Computed values

a-InGaZnO4 (cooling rate 3 K/ps), Zn atom (bonded to 4 O; 3.60 Å from the defect) at an O vacancy (charge +2; the missing O was bonded to 3 Ga; nearest metals Ga at 1.6 Å, Ga at 2.1 Å, Ga at 2.7 Å, Ga at 2.7 Å and In at 3.2 Å) by DFT (r2SCAN) (remark: not checked against measurements; a learned potential made the glass; includes a lasting rearrangement of the glass; without the cell's charged background, about 0.2 eV higher per unit of positive charge; with the core hole its sign may differ) → initial-state zinc 1s core-electron binding energy minus its mean value in the film without defects -0.73 eV, initial-state Zn 1s core-level binding energy shift relative to the same atom in the defect-free structure -0.14 eV
CH3CH2CH2N(CH3)CH3 adsorbed on Ni/Si-terminated NiSi(010) (axes b < a < c) by RPBE//rev-vdW-DF2 (remark: the same calculation in rev-vdW-DF2 missed its lab check) → binding energy to the surface (negative if bound) 0.06 eV, formation energy w.r.t. CH4(g) + NH3(g) + H2(g) 4.82 eV
RhH(CO)4 adsorbed on H-precovered Rh(111) with 9.9 H atoms per nm², slab cell with a surface area of 1.01 nm² by optB88-vdW//rev-vdW-DF2 (remark: the same calculation in rev-vdW-DF2 missed its lab check on clean surfaces; an adsorbed state may be short-lived; it may split as it lands) → binding energy to the surface (negative if bound) -3.37 eV
hydroxylated monoclinic-phase ZrO2(-111) slab with 2.3 on-top OH, 2.3 bridging OH and 2.3 H2O per nm², reaction O-H* + SiH3(NiPr2) → O-SiH3* + HNiPr2 (first ligand exchange), in-plane supercell area 1.33 nm² by r2SCAN+rVV10 (remark: not checked against measurements) → reaction energy at the most stable site found, from separated reactants to separated products -1.00 eV
tantalum nitride [No. 189], ε polymorph, pulled along [10-10] with the five other stress components held at zero by DFT (r2SCAN) → transverse strain ε_[-12-10] under an applied tensile strain of 1% -0.3 %, transverse strain ε_[-12-10] under an applied tensile strain of 2.5% -0.8 %, transverse strain ε_[-12-10] under an applied tensile strain of 5% -1.7 %, transverse strain ε_[-12-10] under an applied tensile strain of 7.5% -2.6 %, transverse strain ε_[-12-10] under an applied tensile strain of 10% -3.4 %, transverse strain ε_[-12-10] under an applied tensile strain of 12.5% -4.5 %
TiSi2 [Cmcm], Br trapped at a vacancy of Si, the lowest of the inequivalent Si sites, Br next to 4 Ti and 8 Si, including the vacancy's formation, Br taken from HBr with release of H2, removed Si referred to the pure element by r2SCAN+rVV10 on rescaled r2SCAN geometries (remark: not checked against measurements) → solution energy without ZPE correction 3.47 eV, dissolution energy with r2SCAN zero-point correction 3.47 eV
amorphous Ga2O3, Ga atom (bonded to 5 O; 3.09 Å from the defect) at interstitial H (charge -1; as a hydroxyl; nearest metals Ga at 2.5 Å, Ga at 2.5 Å, Ga at 2.8 Å, Ga at 2.9 Å and Ga at 3.1 Å) by HSE06 on r2SCAN geometries (remark: such values missed their lab check; a learned potential made the glass; metals trap two of the electrons) → NQCC C_Q for Ga-71 4.5 MHz
diffusion of Si along the Σ3 (112) symmetric tilt grain boundary with a [1-10] tilt axis in bcc Mo by DFT (r2SCAN) (remark: this method missed its lab check) → substitutional Si energy relative to the most stable Si site there 0.00 eV, excess energy of the Si_Mo–V_Mo defect complex over the most favorable Si state there 2.52 eV, excess energy of interstitial or interstitialcy Si over the most favorable Si state there 3.61 eV
Al(C2H5)3* → Al(C2H5)2* + C2H5* on RuAl(100) with Al termination and a CO precoverage of 7.4 per nm², slab cell with a surface area of 1.07 nm² by harmonic transition-state theory on rev-vdW-DF2 (remark: this method missed its lab check on clean surfaces' barriers; the layer rearranges into a lower form than its reference; the barrier may be too high, as the path starts above the reactants' lowest state; the surface itself rearranges; the layer rearranges into a higher form than its reference, and a lower one may exist; an earlier saddle may be higher; may be too fast, as any rise to the separated fragments isn't counted) → lg(k_fwd/s⁻¹) at 200 °C 5.2, lg(k_fwd/s⁻¹) at 300 °C 6.5, lg(k_fwd/s⁻¹) at 400 °C 7.4
OH-terminated amorphous HfO2 (6.7 OH nm⁻²), surface O atom (bonded to H and Hf, and to B of the adsorbate; donating an H bond to O; 1.2 Å below the adsorbate-free surface's top heavy atom) beside intact adsorbed BMe3, surface coverage 0.84 nm⁻² by r2SCAN ΔSCF on r2SCAN+rVV10 geometries (remark: its lab check passed, but had no case like this; one small patch, and a learned potential made the glass) → binding energy Eb of the oxygen 1s level with respect to the vacuum level of the surface without adsorbates (calibrated to one measured line) 535.97 eV, O 1s CLS relative to the substrate component 1.62 eV, initial-state O 1s chemical shift referenced to the substrate signal 0.66 eV, relaxation contribution to the O 1s chemical shift with respect to the substrate peak 0.96 eV
the reaction CHCHCCC* → CHCHC* + C2* on Al/Cu-terminated η2-CuAl(001) (axes b < c < a) by r2SCAN+rVV10//rev-vdW-DF2 (remark: the same calculation in rev-vdW-DF2 missed its lab check; the surface itself rearranges) → reaction barrier measured from the adsorbed reactant 1.56 eV
AlOs [No. 221], vacancy-mediated migration of silver, Os sublattice, paired with V_Os, rich limits at the elemental references or the onset of spontaneous vacancy formation, other compounds not considered by DFT (r2SCAN) (remark: this method missed its lab check; an upper bound; diffusion in real samples may be far faster) → activation energy of diffusion with equilibrium vacancies, Os-rich 4.26 eV, activation energy of diffusion with equilibrium vacancies, Al-rich 3.38 eV
calcium-doped wurtzite ZnS (33.3% of cation sites), zero stress, one Zn32Ca16S48 special quasirandom structure (SQS) by hybrid DFT (HSE06) (remark: not checked against measurements) → a 4.084 Å, c-axis length 6.357 Å
bare 4H-SiC(11-20), surface Si atom (bonded to 3 C, and to N of the adsorbate; level with the adsorbate-free surface's top heavy atom) beside intact adsorbed SiMe3(NMe2), surface coverage 0.93 nm⁻² by PBEsol ΔSCF on r2SCAN+rVV10 geometries (remark: its lab check passed, but had no case like this; at best metastable, as a reacted form is lower) → binding energy Eb of the silicon 2p3/2 level with respect to the vacuum level of the surface without adsorbates (calibrated to one measured line) 105.77 eV, Si 2p3/2 CLS relative to the substrate component 0.20 eV
(Sr, Ta)-codoped t-ZrO2 (P42/nmc) with dopants on 6.25% and 12.5% of cation sites, respectively, zero stress, one Zr26Ta4Sr2O64 special quasirandom structure (SQS) by DFT (LDA) (remark: not checked against measurements) → shortest axis of the pseudocubic unit cell 5.051 Å, intermediate edge length of the pseudocubic cell 5.065 Å, length of the longest pseudocubic cell edge 5.123 Å
α-quartz SiO2 [P3221], C on Si's site next to interstitial Na, in its lowest form at each charge by DD-r2SCAN (remark: the pair may not be bound; not checked against measurements) → transition level ε(2+/+) measured from the VBM 1.92 eV, pressure coefficient of the (+2/+1) transition level relative to the valence band maximum -114 meV/GPa, d[EC − ε(+2/+1)]/dP 243 meV/GPa